Calculations on Cd3 Pb1 Se3 Te1 in Pmm2, orthorhombic (+3% biaxial strain in the (010) plane) with r²SCAN yield a calculated band gap of 1.45 eV. Calculations on Au1 Nb1 Ti1 Zr1 in Cmm2, orthorhombic with PBEsol+DMFT yield a calculated band gap of 0.00 eV.